Computed values

* tetragonal La2PdPt3As4 (P-4m2): r2SCAN meta-GGA resistivity–mean free path product along the worst axis 52.9 ×10⁻¹⁶ Ω m²
* η-Hf3N2 (R-3m): r2SCAN meta-GGA resistivity–mean free path product along the worst axis 23.6 ×10⁻¹⁶ Ω m²
* monoclinic MgRh3O6 (P2/m): r2SCAN meta-GGA resistivity–mean free path product along the worst axis 45.9 ×10⁻¹⁶ Ω m², degree of spin polarization of the current -7 %
* ZrPd6Zn (P4/mmm): r2SCAN meta-GGA resistivity–mean free path product along the worst axis 17.9 ×10⁻¹⁶ Ω m²
* tetragonal SrTiPd2 (P4/mmm): r2SCAN meta-GGA resistivity–mean free path product along the worst axis 22.3 ×10⁻¹⁶ Ω m²
* tetragonal EuZn2Ge2 (P4/nmm): r2SCAN meta-GGA resistivity–mean free path product along the worst axis 303 ×10⁻¹⁶ Ω m²
* hexagonal Ti4AlC2P (P-6m2): r2SCAN meta-GGA resistivity–mean free path product along the worst axis 25.3 ×10⁻¹⁶ Ω m²
* tetragonal Y2Au4Zn3In (P-4m2): r2SCAN meta-GGA resistivity–mean free path product along the worst axis 18.9 ×10⁻¹⁶ Ω m²
* tetragonal Fe2RhPt (P4/mmm): r2SCAN meta-GGA resistivity–mean free path product along the worst axis 19.7 ×10⁻¹⁶ Ω m²
* tetragonal Hf2TaNi9 (P4/mmm): r2SCAN meta-GGA resistivity–mean free path product along the worst axis 29.7 ×10⁻¹⁶ Ω m²
* Ca2RhCu2 (Immm): r2SCAN meta-GGA resistivity–mean free path product along the worst axis 25.2 ×10⁻¹⁶ Ω m²
* tetragonal Sr2Au3ZnSn4 (P-4m2): r2SCAN meta-GGA resistivity–mean free path product along the worst axis 30.7 ×10⁻¹⁶ Ω m²
* tetragonal MnNiRhGe (I-4m2): r2SCAN meta-GGA resistivity–mean free path product along the worst axis 19.5 ×10⁻¹⁶ Ω m², degree of spin polarization of the current 40 %
* tetragonal TbPdSb2 (P4/nmm): r2SCAN meta-GGA resistivity–mean free path product along the worst axis 34.2 ×10⁻¹⁶ Ω m²
* rhombohedral Y8AsP3S4 (R-3m): r2SCAN meta-GGA resistivity–mean free path product along the worst axis 19.0 ×10⁻¹⁶ Ω m²
* monoclinic TaPt8Ga2 (C2/m): r2SCAN meta-GGA resistivity–mean free path product along the worst axis 20.7 ×10⁻¹⁶ Ω m²
* trigonal Sr3Al2HfO9 (P-3m1): r2SCAN meta-GGA resistivity–mean free path product along the worst axis 45.3 ×10⁻¹⁶ Ω m², degree of spin polarization of the current -99 %
* ScNi (Cmcm): r2SCAN meta-GGA resistivity–mean free path product along the worst axis 23.8 ×10⁻¹⁶ Ω m²
* trigonal Y3As2 (P-3m1): r2SCAN+rVV10 resistivity–mean free path product along the worst axis 127 ×10⁻¹⁶ Ω m²
* Hf4InAlN2 (P-6m2): r2SCAN meta-GGA resistivity–mean free path product along the worst axis 31.7 ×10⁻¹⁶ Ω m²
* hexagonal Ag3Au3Al2 (P-62m): r2SCAN meta-GGA resistivity–mean free path product along the worst axis 18.3 ×10⁻¹⁶ Ω m²
* tetragonal La2Pd5Zn2 (P4/mmm): r2SCAN meta-GGA resistivity–mean free path product along the worst axis 16.9 ×10⁻¹⁶ Ω m²
* rhombohedral Ag2BiSnSe4 (R3m): r2SCAN meta-GGA resistivity–mean free path product along the worst axis 31.7 ×10⁻¹⁶ Ω m²
* orthorhombic Ta6MnRu5 (Immm): r2SCAN meta-GGA resistivity–mean free path product along the worst axis 29.4 ×10⁻¹⁶ Ω m²